DFT results

[PET-OMat-S (machine-learned potential)] LiMoOsAl (F-43m), +2.4% biaxial strain in the (001) plane, other dimensions held: frequency of the lowest Γ-point optical mode (negative values denote imaginary frequencies) = 154.8 cm-1
[HSE12] Ti2Sn (P6_3/mmc), (0001) biaxial strain, ε = -3%: frequency of the lowest Γ-point optical mode (negative values denote imaginary frequencies) = 89.49 cm-1
[PBEsol] K4OBrI (I4mm): frequency of the lowest Γ-point optical mode (negative values denote imaginary frequencies) = 40.88 cm-1
[LDA] Sc3Sn (P6_3/mmc): frequency of the lowest Γ-point optical mode (negative values denote imaginary frequencies) = 102.9 cm-1
[PBEsol] Ag2GaBSSe3 (P1), +2% biaxial strain in the (001) plane, other dimensions held: frequency of the lowest Γ-point optical mode (negative values denote imaginary frequencies) = 30.19 cm-1
[HSE06] TaCoGe (P4/nmm): frequency of the lowest Γ-point optical mode (negative values denote imaginary frequencies) = 92.26 cm-1
[HSE06] Nb6AlBi (Pm-3): frequency of the lowest Γ-point optical mode (negative values denote imaginary frequencies) = -86.46 cm-1
[MACE-MPA-0 (machine-learned potential)] BaZn2Ni (R-3m): frequency of the lowest Γ-point optical mode (negative values denote imaginary frequencies) = 44.52 cm-1
[PBEsol] Au2CdI4 (P-42m): frequency of the lowest Γ-point optical mode (negative values denote imaginary frequencies) = 10.64 cm-1
[PET-OMat-S (machine-learned potential)] WRh4 (I4/m): frequency of the lowest Γ-point optical mode (negative values denote imaginary frequencies) = 125.7 cm-1
[PET-MAD-S 1.6 (machine-learned potential)] BAl2P2Sb (P3m1): frequency of the lowest Γ-point optical mode (negative values denote imaginary frequencies) = 83.28 cm-1, mean κ_lat (T = 300 K) = 61.97 W/m·K, κL perpendicular to c at room temperature = 74.27 W/m·K, lattice thermal conductivity κL along c at room temperature = 37.38 W/m·K, isotropic average of the lattice thermal conductivity tensor at room temperature in the absence of isotopic disorder = 63.51 W/m·K
[r2SCAN] TlRbBi2S4 (C2): frequency of the lowest Γ-point optical mode (negative values denote imaginary frequencies) = 28.22 cm-1
[HSE03] Zr3Mo (Immm): frequency of the lowest Γ-point optical mode (negative values denote imaginary frequencies) = -38.98 cm-1
[PET-MAD-S 1.6+D3(BJ) (machine-learned potential)] ordered ZnSe0.5Te0.5 (P3m1), at 0.5 GPa: frequency of the lowest Γ-point optical mode (negative values denote imaginary frequencies) = 29.49 cm-1
[PBEsol] In3GaPSb3 (Pm): frequency of the lowest Γ-point optical mode (negative values denote imaginary frequencies) = 26.32 cm-1
[LDA] ZrCu2Ga (Fm-3m): frequency of the lowest Γ-point optical mode (negative values denote imaginary frequencies) = 144.0 cm-1
[HISS] V4MoAl (P4/mmm), at 2 GPa: frequency of the lowest Γ-point optical mode (negative values denote imaginary frequencies) = 62.05 cm-1
[MACE-MPA-0 (machine-learned potential)] Ba2LaFeO6 (Fm-3m) (remark: not the ground state): frequency of the lowest Γ-point optical mode (negative values denote imaginary frequencies) = 25.94 cm-1
[r2SCAN] MgPb3SnS5 (R3m), -3.6% [0001] uniaxial strain: frequency of the lowest Γ-point optical mode (negative values denote imaginary frequencies) = 31.01 cm-1
[PBEsol] B6P (R-3m), at 5 GPa: frequency of the lowest Γ-point optical mode (negative values denote imaginary frequencies) = 323.9 cm-1, mean κ_lat (T = 300 K) = 217.8 W/m·K, κL perpendicular to c at room temperature = 230.4 W/m·K, lattice thermal conductivity κL along c at room temperature = 192.6 W/m·K, isotropic average of the lattice thermal conductivity tensor at room temperature in the absence of isotopic disorder = 246.0 W/m·K; vs observed: B6P (rhombohedral, R-3m) at ambient pressure: thermal conductivity 0.38 W/(cm K), or 38 W/(m K)
[PBEsol] Cs4Pt2S2TeSe (Cm), at 8 GPa: frequency of the lowest Γ-point optical mode (negative values denote imaginary frequencies) = 36.00 cm-1
[HSE06] Ag2Te2Se (C2/m), +3.6% shear deformation between [100] and [010]: frequency of the lowest Γ-point optical mode (negative values denote imaginary frequencies) = 38.03 cm-1
[PBEsol] ordered Sn0.5Ge0.5 (P3m1): frequency of the lowest Γ-point optical mode (negative values denote imaginary frequencies) = 33.74 cm-1
[SOGGA11] LT-TiPtGe, +1% [001] uniaxial strain: frequency of the lowest Γ-point optical mode (negative values denote imaginary frequencies) = 194.7 cm-1